First-principles data

According to DFT-PBEsol, monoclinic Ru₃NiSi₄ (Pm, #6) has a shortest Ru–neighbor distance in the first coordination shell of 2.377 Å and a d_max from Ru to its first coordination shell of 2.480 Å. In the lab, unstrained HfO2 (phase not stated) shows a smallest direct gap of 5.9 eV. At the DFT-PBEsol level, t-hafnium oxide (+2% isotropic strain within the (001) plane) shows a calculated minimum direct energy gap of 4.169 eV. At the hybrid DFT (HSE06) level, monoclinic Au₂P₃ (C2/m, #12) (+4.5% [001] uniaxial strain) (remark: doubtful: so small a gap may close between the k-points) shows a calculated energy gap of 0.05 eV. At the vdW-DF-cx level, OsSnSe (Pmn21) shows a minimum optical phonon frequency ω_min at the Γ point (imaginary modes negative) of 83.62 1/cm. At the DFT (LDA) level, hexagonal ordered AlSe₀.₅S₀.₅ (P-6m2, #187) shows a c13 of 12.00 GPa, a c33 of 39.15 GPa, a c44 of 9.74 GPa and a Voigt-Reuss-Hill Poisson ratio ν_VRH of 0.252. At the DFT (LDA) level, NiRh2O4 (Fd-3m) (remark: not the ground state) shows a near-Fermi-level density of states (DOS, window half-width ≈ 0.4 eV) of 0.771 states/eV per atom and a largest atomic spin magnetic moment of 1.198 Bohr magnetons. According to GFN1-xTB (tight binding), orthorhombic Mo₃ReS₈ (Pmm2, #25) (remark: doubtful: it relaxed to a cell whose proportions differ from the given one's by over 8%) has a V/N of 17.7 A^3/atom. At the DFT (r2SCAN) level, monoclinic Ta₃Ge₄Si₂ (C2, #5) (sheared by +0.75% between the [010] and [001] axes) shows an average nearest-neighbor distance of 2.605 Å, a shortest Ge–neighbor distance in the first coordination shell of 2.611 Å and a d_max from Ge to its first coordination shell of 3.368 Å. According to DFT-PBEsol, trigonal ordered HgS₀.₅Te₀.₅ (P3m1, #156) (uniaxial [0001] strain of +2%, laterally clamped) has an energy difference ΔE with respect to the unstrained lattice of 2.663 meV/atom and a uniaxial tensile stress (negative in compression) of 1.622 GPa. At the SevenNet-0 (machine-learned potential) level, tetragonal ordered Hf₀.₅Zr₀.₅C (P4/mmm, #123) (+1% [001] uniaxial strain) shows an energy difference ΔE with respect to the unstrained lattice of 1.891 meV/atom and a uniaxial tensile stress (negative in compression) of 4.637 GPa. At the DFT (r2SCAN) level, Ru3Ni (P-6m2) shows a minimum optical phonon frequency ω_min at the Γ point (imaginary modes negative) of 128.9 1/cm. In the lab, SrHfO3 (monoclinic) shows a formation enthalpy of -1783.6 kJ/mol, or -3.6972 eV/atom (298 K). According to DFT-PBE, tetragonal SrHfO₃ (strontium hafnate) (P4/mbm, #127) has a formation enthalpy of -3.31 eV/atom. According to non-SCC DFTB (tight binding), high quartz (silica) (+2.4% isotropic strain within the (10-10) plane) has an energy difference ΔE with respect to the unstrained lattice of 10.00 meV/atom and a mean in-plane stress (negative in compression) of 5.124 GPa. According to DFT-PBEsol, tetragonal HfGeO₄ (hafnium germanate) (P-42₁m, #113) (remark: without LO-TO splitting) has a highest phonon wavenumber at q = 0 (without LO–TO splitting) of 812 1/cm. According to DFT-PBE, CsCl-type CaHg (Pm-3m) has a V/N of 27.3 A^3/atom. At the DFT-PBEsol level, W3Mn (R-3m) shows a V/N of 14.7 A^3/atom. According to DFT-PBEsol, InBN2 (P3m1) has a V/N of 10.4 A^3/atom. At the PET-OMat-S (machine-learned potential) level, 24R-zinc sulfide (under biaxial strain of +3% in the (11-20) plane, other dimensions fixed) shows an energy difference ΔE with respect to the unstrained lattice of 17.44 meV/atom and a mean in-plane stress (negative in compression) of 4.312 GPa. At the PET-OMat-S (machine-learned potential) level, trigonal ordered PbSi₀.₅Ge₁.₅ (P3m1, #156) shows a minimum optical phonon frequency ω_min at the Γ point (imaginary modes negative) of 22.26 1/cm. At the DFT-PBE level, rhombohedral ZnSiS₃ (R3c, #161) (+1% [0001] uniaxial strain) shows a V/N of 17.4 A^3/atom. At the DFT-PBEsol level, tetragonal NaZnAs (P4/nmm, #129) shows a calculated energy gap of 0.41 eV. According to DFT-PBE, trigonal ordered AlP₀.₅As₀.₅ (P3m1, #156) (+1% isotropic strain within the (0001) plane) has a minimum optical phonon frequency ω_min at the Γ point (imaginary modes negative) of 88.27 1/cm. According to DFT-PBE, NiZnSe2 (R-3m) (-2.4% biaxial strain in the (0001) plane) has a strain perpendicular to the (0001) plane of 2.475 %. At the LAK level, cubic PdCoNi₂ (F-43m, #216) (remark: doubtful: it includes the strain energy of another functional's geometry) shows a formation enthalpy of 0.10 eV/atom.